HSEsol run on Bi3SeS3 (space group P2_1/m) finished: computed band gap = 0.00 eV
mBEEF run on InCrO3 (space group R-3) finished: computed band gap = 2.25 eV
r²SCAN+SOC run on CsCl-type VRu(110), 8.4 Å thin film finished: computed band gap = 0.00 eV [experiment: bulk VRu (CsCl type, Pm-3m): band gap 0 eV (a metal, no gap)]
r2SCAN run on SnS, atomically thin sheet finished: computed band gap = 1.89 eV
HISS+SOC run on AuSnInSe3(010) (space group Cmcm), 13.9 Å thin film finished: computed band gap = 1.74 eV
MS-PBEl run on ScTiN(100) (space group Pnma), 5.3 Å thin film finished: computed band gap = 0.00 eV
PBEsol run on B8 MgTe(11-20), 6.3 Å thin film finished: computed band gap = 1.00 eV [experiment: bulk MgTe (phase not stated): band gap 3.5 eV (approximate value)]
HSE06 run on AgCu5 (space group Cmmm) finished: computed band gap = 0.00 eV
HSE06 run on Nb3WMo2, (001) film, about 14 Å thick ({110} on the underlying cubic axes), with Co for the outermost Mo finished: computed band gap = 0.00 eV
r2SCAN run on CoNi2Te2(010) (space group Ibam), 5.2 Å thin film finished: computed band gap = 0.00 eV
PBEsol run on SrZn2F6(11-20) (space group P-31m), 5.3 Å thin film finished: computed band gap = 4.70 eV
HSE06 run on TiAl12 (space group Im-3), (001) surface, 11.4 Å film finished: computed band gap = 0.00 eV
optB88-vdW run on WCuAl (space group P3112), (0001) surface, 10.6 Å film finished: computed band gap = 0.00 eV
PBEsol+DMFT run on Ba2FeBiO6 (space group Fm-3m), (110) surface, 11.7 Å film (remark: not the ground state) finished: computed band gap = 0.45 eV
HSE06 run on Ba2Ca4AlPb (space group P-1) finished: computed band gap = 0.00 eV
HISS+SOC run on BaZnO2(100) (space group Pnma), 14.9 Å thin film finished: computed band gap = 2.75 eV
SG4 run on Cs2LaAgI6, (10-10) film, about 7 Å thick, with Cl for the outermost I finished: computed band gap = 2.93 eV
OFR2 run on Ir3Te2 (space group R32) finished: computed band gap = 0.00 eV
HSE06 run on cementite (Fe3C) finished: computed band gap = 0.00 eV [experiment: band gap 0 eV (a metal, no gap)]
PBEsol run on HgS(100) (space group Pmn2_1), 9.6 Å thin film finished: computed band gap = 0.31 eV [experiment: bulk HgS (hexagonal, P3121): band gap 2.0 eV (300 K)]
HSE06 run on Ba3SrNb2O9 (space group P-3m1) finished: computed band gap = 4.41 eV
HSE03 run on Mg2Pt5As2 (space group P4/mmm) finished: computed band gap = 0.00 eV
HSE06 run on Hg2ZnTe3(11-20) (space group P3m1), 4.5 Å thin film finished: computed band gap = 2.26 eV
HSE06 run on AuSnSb (space group P2_13) finished: computed band gap = 0.00 eV